First-principles data

Compound  Case  Method  Remark  Quadrupole coupling C_Q of ¹⁷O [MHz]  Field-gradient asymmetry η
InGaZnO4 (amorphous)  O atom (neighbours Ga at 1.83 Å (which has 4 O), Zn at 1.95 Å (4 O), In at 2.06 Å (5 O); 2.53 Å from the defect) at an O vacancy (charge 0; the missing O was bonded to 1 In and 2 Zn; nearest metals Zn at 1.9 Å, In at 1.9 Å, Zn at 2.3 Å, Ga at 2.8 Å and Ga at 3.0 Å)  DFT (r2SCAN)  such values missed their lab check; a learned potential made the glass  5.65  0.39
amorphous In-Ga-Zn oxide (In:Ga:Zn = 2:1:3)  O atom (bonded to 1 In and 3 Zn at 1.97 to 2.14 Å), defect-free, quenched sample 2  DFT (r2SCAN)  such values missed their lab check; a learned potential made the glass; the sign means little, as η is near 1  2.71  0.90